DFT results

trigonal NiAg$_2$CuIn$_2$ in P3m1
functional: SOGGA
electronic density of states near the Fermi level (within about 0.2 eV): 0.324 states/eV per atom

Ba2ErNbO6 in Fm-3m
functional: r2SCAN
magnetic moment: 0.30 μ_B/atom

LiAgCuTaTe4 in P222
functional: PBEsol
remark: doubtful
reciprocal of the direction-averaged inverse hole effective mass: 0.457 m0

monoclinic ZrPtS$_4$ in C2/m
functional: HSE03+SOC
remark: doubtful: it includes the strain energy of another functional's geometry
ΔE vs. P2/m order: -29.06 meV/atom

orthorhombic Zr$_4$TiMoN$_6$ in Amm2
functional: r2SCAN
formation energy from the elements: -1.63 eV per atom

orthorhombic ordered ZrBr$_{2.5}$Cl$_{0.5}$ in Amm2
functional: vdW-DF3-opt2
electronic density of states near the Fermi level (within about 0.2 eV): 0.539 states/eV per atom

tetragonal ScPt$_5$Sb in P4/mmm, at 1.5 GPa
functional: HSE06
volume: 17.0 Å^3/atom

Fe3Si2 in R-3m, -2.25% biaxial strain in the (0001) plane
functional: AM05+SOC
calculated energy band gap: 0.00 eV

tetragonal CrHf$_2$NbN$_4$ in I$\bar{4}$m2
functional: PET-OMat-S (machine-learned potential)
remark: without LO-TO splitting
highest optical phonon frequency at Γ: 579 cm^-1

ZrSe in P63/mmc
functional: LDA
formation energy from the elements: -1.46 eV per atom

monoclinic Cd$_3$Zn$_3$S$_2$Se$_4$ in Pm, +1.6% biaxial strain parallel to (001)
functional: HSE06
calculated minimum direct energy gap: 1.778 eV

tetragonal Y$_3$Ru$_2$Au in P4/mmm
functional: SG4
volume: 20.0 Å^3/atom